ωB97M-V/SMD//B3LYP-D4 predicts that the aqueous cleavage of the Hf-N bond of Hf(NH2)3-NHHf(NH2)3 (a cluster model of a nitrogen-rich nitride of Hf) by H3PO4 (3 further explicit waters, etchant at 1 mol/L, a path on which the metal first binds the new group) (remark: this method missed its lab check; includes the metal's uptake of water; the metal may hold too few waters; forms with a further bridge, which can be much lower, were left out) has a Gibbs free energy of the reactant complex relative to the separated reactants at 25 °C of -446.7 kJ/mol, a first transition-state free energy referenced to the reactants at infinite separation (hafnium–oxygen bond formation, 25 °C) of -441.8 kJ/mol, a relative free energy ΔG of IM1 at 25 °C (bond still intact, new ligand other than water at the metal centre, separated reactants taken as zero) of -562.1 kJ/mol, a G_rel of the 2nd TS (H transfer, 25 °C, reference: reactants at infinite separation) of -515.8 kJ/mol, a free energy of intermediate 2, with the bond unbroken and a new non-aqua ligand on the metal centre, relative to the isolated reactants at 25 °C of -554.1 kJ/mol and a relative Gibbs energy of the third transition state (Hf-O bond formation, 25 °C, separated reactants = 0) of -539.4 kJ/mol.
DLPNO-CCSD(T)/CBS//B3LYP-D4 plus ωB97M-V/SMD solvation predicts that Si–C bond hydrolysis of the low-k SiCOH model cluster SiF3-CH3 in liquid water (1 further explicit water, in pure water, associative path) (remark: this method missed its lab check) has a Gibbs free energy of the reactant complex relative to the separated reactants at 25 °C of 21.7 kJ/mol, a Gibbs energy of the first transition state relative to the separated reactants (2 Si-O bonds form, 25 °C) of 75.1 kJ/mol, a ΔG of the adduct intermediate with respect to the separate reactants at 25 °C of 73.0 kJ/mol, a free energy of the second transition state (Si–C bond breaking and hydrogen transfer) relative to the isolated reactants at 25 °C of 197.7 kJ/mol and a ΔG of the product complex vs. separated reactants (25 °C) of -64.2 kJ/mol.
ωB97M-V/C-PCM//B3LYP-D4 gives F⁻-induced Ge–O bond scission in the GeO2 model cluster Ge(OGeH3)(OH)2-OGeH3 in water (1 M etchant, 3 more waters treated explicitly, associative channel) (remark: this method missed its lab check) a Gibbs free energy of the reactant complex relative to the separated reactants at 25 °C of 14.3 kJ/mol, a first transition-state free energy referenced to the reactants at infinite separation (germanium–fluorine bond formation, 25 °C) of 22.8 kJ/mol, a ΔG of the adduct intermediate with respect to the separate reactants at 25 °C of 1.0 kJ/mol, a Gibbs energy change from the separated reactants to transition state 2 (Ge–O bond scission accompanied by 2 hydrogen transfers) at 25 °C of 60.8 kJ/mol and a ΔG of the product complex vs. separated reactants (25 °C) of 7.8 kJ/mol.
PBE0-D3(BJ)/SMD//B3LYP-D4 gives F⁻-induced Si–O bond scission in the SiO2 model cluster Si(OH)F2-OSiH3 in water (1 M etchant, 6 more waters treated explicitly, associative channel) (remark: this method missed its lab check) a Gibbs free energy of the reactant complex relative to the separated reactants at 25 °C of 3.7 kJ/mol, a Gibbs energy change from the separated reactants to the first intermediate (adduct) at 25 °C of -13.1 kJ/mol, a Gibbs free energy of TS2 (Si–O bond formation) relative to the separated reactants at 25 °C of 17.0 kJ/mol, a free energy of intermediate 2 (an adduct) with respect to the isolated reactants at 25 °C of 9.5 kJ/mol, a Gibbs free energy of the third intermediate (adduct) relative to the separated reactants at 25 °C of 37.7 kJ/mol and a G_rel of the 4th intermediate (adduct, 25 °C, separated reactants as reference) of 24.9 kJ/mol.
ωB97M-V/SMD//B3LYP-D4 predicts that the aqueous cleavage of the Si-O bond of SiF3-OSO2OH (a cluster model of SiO2 in sulfuric acid) by F⁻ (1 M etchant, 3 more waters treated explicitly, associative channel) (remark: this method missed its lab check) has a Gibbs free energy of the reactant complex relative to the separated reactants at 25 °C of -77.0 kJ/mol, a Gibbs energy of activation for TS1 measured from the separated reactants (Si-F formation and H transfer, 25 °C) of -70.9 kJ/mol, a Gibbs energy change from the separated reactants to the first intermediate (adduct) at 25 °C of -120.1 kJ/mol, a Gibbs energy change from the separated reactants to transition state 2 (formation of the Si–O bond accompanied by hydrogen transfer) at 25 °C of -103.0 kJ/mol, a free energy of intermediate 2 (an adduct) with respect to the isolated reactants at 25 °C of -129.7 kJ/mol and a Gibbs free energy of the third intermediate (adduct) relative to the separated reactants at 25 °C of -109.6 kJ/mol.
PBE0-D3(BJ)/SMD//B3LYP-D4 predicts that the aqueous-phase reaction of HF, aided by H3O⁺, with the silicon nitride model compound Si(NHSiH3)(NH2)2-NHSiH3 to break the Si–N bond (explicit solvation by 3 extra waters, 1 molar etchant in preassociated form, associative channel) (remark: this method missed its lab check) has a Gibbs free energy of the reactant complex relative to the separated reactants at 25 °C of -36.2 kJ/mol, a first transition-state free energy referenced to the reactants at infinite separation (silicon–fluorine bond formation, 25 °C) of -13.1 kJ/mol, a Gibbs energy change from the separated reactants to the first intermediate (adduct) at 25 °C of -101.6 kJ/mol, a Gibbs free energy of TS2 (Si–O bond formation) relative to the separated reactants at 25 °C of -50.9 kJ/mol, a free energy of intermediate 2 (an adduct) with respect to the isolated reactants at 25 °C of -79.2 kJ/mol and a Gibbs free energy of the third intermediate (adduct) relative to the separated reactants at 25 °C of -58.2 kJ/mol.
ωB97M-V/C-PCM//B3LYP-D4 predicts that the aqueous cleavage of the Si-O bond of Si(C(CH3)3)(OH)2-OSiH3 (a cluster model of a low-k film or a silane's monolayer) by F⁻ (3 further explicit waters, etchant at 1 mol/L, associative path) (remark: this method missed its lab check) has a Gibbs free energy of the reactant complex relative to the separated reactants at 25 °C of 14.6 kJ/mol, a first transition-state free energy referenced to the reactants at infinite separation (silicon–fluorine bond formation, 25 °C) of 62.9 kJ/mol, a ΔG of the adduct intermediate with respect to the separate reactants at 25 °C of 44.9 kJ/mol, a G(TS2) − G(separated reactants) for the Si–O bond-breaking step at 25 °C of 80.5 kJ/mol and a ΔG of the product complex vs. separated reactants (25 °C) of 29.5 kJ/mol.
LC-ωPBE-D3(BJ)/SMD//B3LYP-D4 gives the aqueous cleavage of the Hf-O bond of HfF3-OSi(OH)3 (a cluster model of a silicate of Hf) by OH⁻ (3 further explicit waters, etchant at 1 mol/L, hydrolysis) (remark: this method missed its lab check; includes the metal's uptake of water; the metal may hold too few waters; forms with a further bridge, which can be much lower, were left out) a Gibbs free energy of the reactant complex relative to the separated reactants at 25 °C of -131.2 kJ/mol and a ΔG of the product complex vs. separated reactants (25 °C) of -115.0 kJ/mol.
ωB97M-V/C-PCM//B3LYP-D4 gives Ge–H bond rupture by F⁻(aq) in the Ge model cluster GeH(GeH3)2–H (extra explicit H2O: 4, etchant: 1 mol/L, pathway: direct, no adduct) (remark: this method missed its lab check) a Gibbs free energy of the reactant complex relative to the separated reactants at 25 °C of 44.2 kJ/mol, a free energy change at 25 °C from the separate reactants to the transition state for Ge-F bond making, Ge-H bond breaking and H transfer of 169.5 kJ/mol and a ΔG of the product complex vs. separated reactants (25 °C) of 43.6 kJ/mol.
ωB97M-V/C-PCM//B3LYP-D4 gives the aqueous cleavage of the Sc-N bond of Sc(OH)2(H2O)-NHSc(OH)2(H2O) (a cluster model of ScN) by OH⁻ (3 further explicit waters, etchant at 1 mol/L, hydrolysis) (remark: this method missed its lab check; includes the metal's uptake of water; the metal may hold too few waters; forms with a further bridge, which can be much lower, were left out) a Gibbs free energy of the reactant complex relative to the separated reactants at 25 °C of -106.7 kJ/mol, a Gibbs energy of the transition state relative to the separated reactants (Sc-N breaks and H transfer, 25 °C) of -60.6 kJ/mol and a ΔG of the product complex vs. separated reactants (25 °C) of -134.4 kJ/mol.
ωB97M-V/C-PCM//B3LYP-D4 gives the aqueous cleavage of the Al-F bond of AlF2(H2O)3-F by F⁻ (plus 3 explicit H2O, etchant conc. 1 M, route beginning with attachment of the incoming group to the metal) (remark: this method missed its lab check) a Gibbs free energy of the reactant complex relative to the separated reactants at 25 °C of -20.1 kJ/mol, a first transition-state free energy referenced to the reactants at infinite separation (aluminum–fluorine bond formation, 25 °C) of 9.9 kJ/mol, an intermediate free energy referenced to the free reactants (bond not yet broken, entering group other than water bonded to the metal, 25 °C) of -38.4 kJ/mol, a G(TS2) − G(separated reactants) for the Al–F bond-breaking step at 25 °C of 8.1 kJ/mol and a ΔG of the product complex vs. separated reactants (25 °C) of -16.8 kJ/mol.
LC-ωPBE-D3(BJ)/SMD//B3LYP-D4 gives the aqueous cleavage of the Si-H bond of Si(SiH3)(NH2)(OH)-H (a cluster model of silicon with nitrogen) by HF (1 M etchant, 3 more waters treated explicitly, associative channel) (remark: this method missed its lab check) a Gibbs free energy of the reactant complex relative to the separated reactants at 25 °C of 5.5 kJ/mol, a Gibbs energy of the first transition state relative to the separated reactants (Si-F forms and Si-O forms, 25 °C) of 47.7 kJ/mol, a ΔG of the adduct intermediate with respect to the separate reactants at 25 °C of 10.6 kJ/mol, a ΔG(TS2) vs. separated reactants (Si-H breaks, 3 H transfers, 25 °C) of 57.7 kJ/mol and a ΔG of the product complex vs. separated reactants (25 °C) of -121.0 kJ/mol.
PBE0-D3(BJ)/SMD//B3LYP-D4 predicts that the aqueous-phase water attack that breaks the Si-O bond of the Si oxynitride model cluster SiF3-OSi(NH2)3 (3 additional explicit water molecules, pure water, associative mechanism) (remark: this method missed its lab check) has a Gibbs free energy of the reactant complex relative to the separated reactants at 25 °C of 17.6 kJ/mol, a first transition-state free energy referenced to the reactants at infinite separation (silicon–oxygen bond formation, 25 °C) of 19.0 kJ/mol, a Gibbs energy change from the separated reactants to the first intermediate (adduct) at 25 °C of 1.5 kJ/mol, a Gibbs energy ΔG at 25 °C of transition state 2 (2 hydrogen transfers) referenced to infinitely separated reactants of 3.3 kJ/mol, a free energy of intermediate 2 (an adduct) with respect to the isolated reactants at 25 °C of -33.2 kJ/mol and a ΔG(TS3, H transfer) vs. separated reactants at 25 °C of 20.4 kJ/mol.
r2SCAN-D4/SMD//B3LYP-D4 gives water attack on a SiF3-CH(SiH3)2 cluster representing SiC or SiCO with Si–C bond rupture in aqueous medium (3 additional explicit water molecules, pure water, associative mechanism) (remark: this method missed its lab check) a Gibbs free energy of the reactant complex relative to the separated reactants at 25 °C of 19.0 kJ/mol, a Gibbs energy of the first transition state relative to the separated reactants (2 Si-O bonds form, 25 °C) of 68.5 kJ/mol, a ΔG of the adduct intermediate with respect to the separate reactants at 25 °C of 35.2 kJ/mol, a free energy of the second transition state (Si–C bond breaking and hydrogen transfer) relative to the isolated reactants at 25 °C of 127.5 kJ/mol and a ΔG of the product complex vs. separated reactants (25 °C) of -61.3 kJ/mol.
ωB97M-V/SMD//B3LYP-D4 gives HF2⁻-mediated B–N bond scission in the SiBN model cluster B(OH)2-NHSiH3 in water (1 M etchant, 3 more waters treated explicitly, associative channel) (remark: this method missed its lab check) a Gibbs free energy of the reactant complex relative to the separated reactants at 25 °C of 19.2 kJ/mol, a Gibbs energy of activation for TS1 measured from the separated reactants (B-F formation and H transfer, 25 °C) of 67.0 kJ/mol, a Gibbs energy change from the separated reactants to the first intermediate (adduct) at 25 °C of 41.3 kJ/mol, a Gibbs energy ΔG at 25 °C of transition state 2 (2 hydrogen transfers) referenced to infinitely separated reactants of 63.6 kJ/mol, a free energy of intermediate 2 (an adduct) with respect to the isolated reactants at 25 °C of 3.1 kJ/mol and a G_rel of the 3rd TS (B-N bond-breaking step, T = 25 °C, zero at isolated reactants) of 25.7 kJ/mol.
ωB97M-V/SMD//B3LYP-D4 gives Si–N bond cleavage in SiF3-NHSiH3 (a silicon nitride cluster model) by HF2⁻ with NH4⁺ in aqueous solution (explicit solvation by 3 extra waters, 1 molar etchant in preassociated form, associative channel) (remark: this method missed its lab check) a Gibbs free energy of the reactant complex relative to the separated reactants at 25 °C of 26.0 kJ/mol, a Gibbs energy change from the separated reactants to the first intermediate (adduct) at 25 °C of -17.0 kJ/mol, a Gibbs energy ΔG at 25 °C of transition state 2 (2 hydrogen transfers) referenced to infinitely separated reactants of 9.8 kJ/mol, a free energy of intermediate 2 (an adduct) with respect to the isolated reactants at 25 °C of -6.4 kJ/mol, a relative Gibbs energy of the third transition state (Si-F bond formation, 25 °C, separated reactants = 0) of -0.6 kJ/mol and a Gibbs free energy of the third intermediate (adduct) relative to the separated reactants at 25 °C of -85.8 kJ/mol.
r2SCAN-D4/SMD//B3LYP-D4 predicts that the aqueous cleavage of the Ge-Ge bond of GeH2(GeH3)-GeH3 (a cluster model of germanium) by water (helped by F⁻) (extra explicit H2O: 3, etchant: 1 mol/L, pathway: direct, no adduct) (remark: this method missed its lab check) has a Gibbs free energy of the reactant complex relative to the separated reactants at 25 °C of 25.3 kJ/mol, a G_rel of the intermediate after bond scission and attachment of a new group to the center (25 °C, reference: separated reactants) of 137.1 kJ/mol, a Gibbs energy ΔG at 25 °C of transition state 2 (2 hydrogen transfers) referenced to infinitely separated reactants of 136.9 kJ/mol and a ΔG of the product complex vs. separated reactants (25 °C) of 50.1 kJ/mol.
PBE0-D3(BJ)/SMD//B3LYP-D4 gives the F⁻-assisted reaction Si(OH)2F-OSi(OH)3 + H2O (aq, Si-O cleavage, SiO2 cluster model) (1 M etchant, 3 more waters treated explicitly, associative channel) (remark: this method missed its lab check) a Gibbs free energy of the reactant complex relative to the separated reactants at 25 °C of -21.1 kJ/mol, a Gibbs energy change from the separated reactants to the first intermediate (adduct) at 25 °C of 15.8 kJ/mol, a G_rel of the 2nd TS (H transfer, 25 °C, reference: reactants at infinite separation) of 25.3 kJ/mol, a free energy of intermediate 2 (an adduct) with respect to the isolated reactants at 25 °C of 19.8 kJ/mol, a G_rel of the 3rd TS (Si–O bond scission with H transfer, T = 25 °C, zero at isolated reactants) of 45.4 kJ/mol and a ΔG of the product complex vs. separated reactants (25 °C) of -2.9 kJ/mol.
r2SCAN-D4/SMD//B3LYP-D4 gives HF2⁻-mediated Y–O bond scission in the Y2O3 model cluster YCl2(H2O)-OY(OH)2(H2O) in water (plus 3 explicit H2O, etchant conc. 1 M, route beginning with attachment of the incoming group to the metal) (remark: this method missed its lab check; includes the metal's uptake of water; the metal may hold too few waters; forms with a further bridge, which can be much lower, were left out) a Gibbs free energy of the reactant complex relative to the separated reactants at 25 °C of -107.7 kJ/mol, a first transition-state free energy referenced to the reactants at infinite separation (yttrium–fluorine bond formation, 25 °C) of -92.4 kJ/mol, a relative free energy ΔG of IM1 at 25 °C (bond still intact, new ligand other than water at the metal centre, separated reactants taken as zero) of -139.8 kJ/mol, a Gibbs free energy of TS2 (Y–F bond formation) relative to the separated reactants at 25 °C of -104.8 kJ/mol, a free energy of intermediate 2, with the bond unbroken and a new non-aqua ligand on the metal centre, relative to the isolated reactants at 25 °C of -164.9 kJ/mol and a ΔG(separated reactants → TS3) at 25 °C with 2 H transfers in TS3 of -141.0 kJ/mol.
LC-ωPBE-D3(BJ)/SMD//B3LYP-D4 predicts that Si–H bond breaking by F⁻ attack on Si(GeH3)(SiH3)2-H in water (cluster model for SiGe) (1 M etchant, 3 more waters treated explicitly, associative channel) (remark: this method missed its lab check) has a Gibbs free energy of the reactant complex relative to the separated reactants at 25 °C of 35.5 kJ/mol, a first transition-state free energy referenced to the reactants at infinite separation (silicon–fluorine bond formation, 25 °C) of 70.3 kJ/mol, a ΔG of the adduct intermediate with respect to the separate reactants at 25 °C of 63.6 kJ/mol, a Gibbs free energy ΔG at 25 °C of the second transition state, in which the Si–H bond breaks and hydrogen is transferred, referenced to infinitely separated reactants of 136.2 kJ/mol and a ΔG of the product complex vs. separated reactants (25 °C) of 12.9 kJ/mol.
PBE0-D3(BJ)/SMD//B3LYP-D4 gives the aqueous cleavage of the Si-O bond of Si(OSi(OH)3)2(OH)-OSi(OH)3 (a cluster model of SiO2) by OH⁻ (1 M etchant, 3 more waters treated explicitly, associative channel) (remark: this method missed its lab check) a Gibbs free energy of the reactant complex relative to the separated reactants at 25 °C of -52.0 kJ/mol, a Gibbs energy change from the separated reactants to the first intermediate (adduct) at 25 °C of 21.2 kJ/mol, a free energy of intermediate 2 (an adduct) with respect to the isolated reactants at 25 °C of 5.1 kJ/mol, a G_rel of the 3rd TS (Si-O bond-breaking step, T = 25 °C, zero at isolated reactants) of 21.8 kJ/mol and a ΔG of the product complex vs. separated reactants (25 °C) of -29.1 kJ/mol.
r2SCAN-D4/SMD//B3LYP-D4 gives silicon nitride Si-N hydrolysis (aqueous, H2PO4⁻-assisted, cluster model SiF3-NHSiH3) (1 M etchant, 3 more waters treated explicitly, associative channel) (remark: this method missed its lab check) a Gibbs free energy of the reactant complex relative to the separated reactants at 25 °C of 14.0 kJ/mol, a free energy of activation from the separated reactants to the first transition state at 25 °C (Si–O bond formation with 3 hydrogen transfers) of 14.2 kJ/mol, a Gibbs energy change from the separated reactants to the first intermediate (adduct) at 25 °C of -16.7 kJ/mol, a G_rel of the 2nd TS (H transfer, 25 °C, reference: reactants at infinite separation) of 0.8 kJ/mol, a free energy of intermediate 2 (an adduct) with respect to the isolated reactants at 25 °C of -21.2 kJ/mol and a relative Gibbs energy of the third transition state (Si-O bond formation, 25 °C, separated reactants = 0) of 1.0 kJ/mol.
PBE0-D3(BJ)/SMD//B3LYP-D4 gives the aqueous cleavage of the Zr-O bond of Zr(OH)3-OZr(OH)3 (a cluster model of ZrO2) by H2O2 (keeping its O-O bond) (3 further explicit waters, etchant at 1 mol/L, a path on which the metal first binds the new group) (remark: this method missed its lab check; includes the metal's uptake of water; the metal may hold too few waters; forms with a further bridge, which can be much lower, were left out) a Gibbs free energy of the reactant complex relative to the separated reactants at 25 °C of -37.4 kJ/mol, a first transition-state free energy referenced to the reactants at infinite separation (zirconium–oxygen bond formation, 25 °C) of -21.9 kJ/mol, a relative free energy ΔG of IM1 at 25 °C (bond still intact, new ligand other than water at the metal centre, separated reactants taken as zero) of -38.8 kJ/mol, a G_rel of the 2nd TS (H transfer, 25 °C, reference: reactants at infinite separation) of -39.2 kJ/mol, a free energy of intermediate 2, with the bond unbroken and a new non-aqua ligand on the metal centre, relative to the isolated reactants at 25 °C of -54.5 kJ/mol and a relative Gibbs energy of transition state 3 (Zr-O formation and 3 H transfers, separated reactants = 0, 25 °C) of -32.8 kJ/mol.
PBE0-D3(BJ)/SMD//B3LYP-D4 predicts that the aqueous cleavage of the Si-O bond of Si(OSiH3)F2-OSiH3 (a cluster model of SiO2) by HF2⁻ with NH4⁺ (3 further explicit waters, etchant at 1 mol/L, its parts already together, associative path) (remark: this method missed its lab check) has a Gibbs free energy of the reactant complex relative to the separated reactants at 25 °C of 26.8 kJ/mol, a first transition-state free energy referenced to the reactants at infinite separation (silicon–fluorine bond formation, 25 °C) of 32.5 kJ/mol, a Gibbs energy change from the separated reactants to the first intermediate (adduct) at 25 °C of 11.2 kJ/mol, a Gibbs energy at 25 °C of the 2nd TS (Si–F bond formation, 3 hydrogen transfers) minus that of the separated reactants of 41.8 kJ/mol, a free energy of intermediate 2 (an adduct) with respect to the isolated reactants at 25 °C of 11.2 kJ/mol and a G_rel of the 3rd TS (Si-O bond-breaking step, T = 25 °C, zero at isolated reactants) of 24.3 kJ/mol.
DLPNO-CCSD(T)/CBS//B3LYP-D4 plus ωB97M-V/SMD solvation predicts that the aqueous cleavage of the Si-N bond of SiF3-N(SiH3)2 (a cluster model of silicon nitride) by water (3 further explicit waters, in pure water, associative path) (remark: this method missed its lab check) has a Gibbs free energy of the reactant complex relative to the separated reactants at 25 °C of 29.5 kJ/mol, a Gibbs energy change from the separated reactants to the first intermediate (adduct) at 25 °C of 20.3 kJ/mol, a G_rel of the 2nd TS (H transfer, 25 °C, reference: reactants at infinite separation) of 45.9 kJ/mol, a free energy of intermediate 2 (an adduct) with respect to the isolated reactants at 25 °C of 7.9 kJ/mol, a G_rel of the 3rd TS (Si-N bond-breaking step, T = 25 °C, zero at isolated reactants) of 18.6 kJ/mol and a ΔG of the product complex vs. separated reactants (25 °C) of -13.9 kJ/mol.
ωB97M-V/SMD//B3LYP-D4 predicts that the aqueous cleavage of the Si-O bond of Si(CH3)3-OSi(CH3)2(OSi(CH3)3) by acid hydrolysis with H3O⁺ (3 further explicit waters, etchant at 1 mol/L, direct path with no adduct) (remark: this method missed its lab check; probably too high, as the hydronium must stay beside the bond) has a Gibbs free energy of the reactant complex relative to the separated reactants at 25 °C of 24.4 kJ/mol, a Gibbs energy of the transition state relative to the separated reactants (Si-O forms and Si-O breaks, 25 °C) of 84.2 kJ/mol and a ΔG of the product complex vs. separated reactants (25 °C) of 37.7 kJ/mol.
r2SCAN-D4/SMD//B3LYP-D4 predicts that HF/HCl-induced Ge–Si scission in GeH2(SiH3)-SiH3 (a cluster mimicking SiGe) in aqueous medium (adduct-free direct pathway, 1 M etchant as a preformed complex, 3 added explicit waters) (remark: this method missed its lab check) has a Gibbs free energy of the reactant complex relative to the separated reactants at 25 °C of 30.8 kJ/mol, a Gibbs free energy of the transition state (Ge–F formation, Ge–Si cleavage, 3 H transfers) relative to the separated reactants at 25 °C of 163.7 kJ/mol and a ΔG of the product complex vs. separated reactants (25 °C) of 31.3 kJ/mol.
ωB97M-V/SMD//B3LYP-D4 predicts that the SiH(GeH3)2-SiH3/HF2⁻ etch reaction (SiGe cluster model, Si-Si bond breaking, aqueous) (1 M etchant, 3 more waters treated explicitly, associative channel) (remark: this method missed its lab check) has a Gibbs free energy of the reactant complex relative to the separated reactants at 25 °C of 27.7 kJ/mol, a free energy of activation from the separated reactants to the first transition state at 25 °C (Si–F bond formation with 2 hydrogen transfers) of 73.1 kJ/mol, a Gibbs energy change from the separated reactants to the first intermediate (adduct) at 25 °C of 58.4 kJ/mol, a free energy of intermediate 2, with the bond cleaved and a new group on the centre, relative to the isolated reactants at 25 °C of 107.0 kJ/mol, a ΔG(separated reactants → TS3) at 25 °C with 2 H transfers in TS3 of 113.6 kJ/mol and a ΔG of the product complex vs. separated reactants (25 °C) of -54.1 kJ/mol.
ωB97M-V/SMD//B3LYP-D4 predicts that the H3PO4-aided reaction of Si(NH2)F2-N(SiH3)2 (SiN cluster model) with liquid water to break the Si-N bond (1 M etchant, 3 more waters treated explicitly, associative channel) (remark: this method missed its lab check) has a Gibbs free energy of the reactant complex relative to the separated reactants at 25 °C of 42.2 kJ/mol, a Gibbs energy change from the separated reactants to the first intermediate (adduct) at 25 °C of 11.6 kJ/mol, a free energy of intermediate 2 (an adduct) with respect to the isolated reactants at 25 °C of -15.7 kJ/mol, a relative Gibbs energy of the third transition state (Si-O bond formation, 25 °C, separated reactants = 0) of -0.9 kJ/mol, a Gibbs free energy of the third intermediate (adduct) relative to the separated reactants at 25 °C of -29.3 kJ/mol and a Gibbs free energy of TS4 (Si–O cleavage and H transfer) relative to the separated reactants at 25 °C of -0.9 kJ/mol.
DLPNO-CCSD(T)/CBS//B3LYP-D4 plus ωB97M-V/SMD solvation gives the aqueous oxidation of the Si-H bond of SiH2F-H by HO2⁻ (3 further explicit waters, etchant at 1 mol/L, multistep oxidation) (remark: this method missed its lab check) a Gibbs free energy of the reactant complex relative to the separated reactants at 25 °C of 30.5 kJ/mol, a ΔG of the adduct intermediate with respect to the separate reactants at 25 °C of -30.6 kJ/mol, a free energy of the second transition state (H–O bond forming, Si–H and O–O bonds breaking, hydrogen transfer) with respect to the isolated reactants at 25 °C of 23.3 kJ/mol and a ΔG of the product complex vs. separated reactants (25 °C) of -473.2 kJ/mol.
LC-ωPBE-D3(BJ)/SMD//B3LYP-D4 predicts that the aqueous cleavage of the Si-O bond of Si(OSiH3)F2-OSiH3 (a cluster model of SiO2) by acetic acid (3 further explicit waters, etchant at 1 mol/L, associative path) (remark: this method missed its lab check) has a Gibbs free energy of the reactant complex relative to the separated reactants at 25 °C of 29.5 kJ/mol, a ΔG of the adduct intermediate with respect to the separate reactants at 25 °C of 50.0 kJ/mol, a Gibbs energy change from the separated reactants to transition state 2 (Si–O bond scission accompanied by 2 hydrogen transfers) at 25 °C of 82.4 kJ/mol and a ΔG of the product complex vs. separated reactants (25 °C) of 61.8 kJ/mol.
PBE0-D3(BJ)/SMD//B3LYP-D4 gives the aqueous cleavage of the Si-O bond of Si(OSiH3)2(OCH3)-OSiH3 (a cluster model of SiO2) by water (3 further explicit waters, in pure water, associative path) (remark: this method missed its lab check) a Gibbs free energy of the reactant complex relative to the separated reactants at 25 °C of 18.4 kJ/mol, a first transition-state free energy referenced to the reactants at infinite separation (silicon–oxygen bond formation, 25 °C) of 63.5 kJ/mol, a Gibbs energy change from the separated reactants to the first intermediate (adduct) at 25 °C of 59.7 kJ/mol, a free energy of intermediate 2 (an adduct) with respect to the isolated reactants at 25 °C of 82.9 kJ/mol, a Gibbs free energy of the third intermediate (adduct) relative to the separated reactants at 25 °C of 75.5 kJ/mol and a G_rel of the 4th intermediate (adduct, 25 °C, separated reactants as reference) of 74.7 kJ/mol.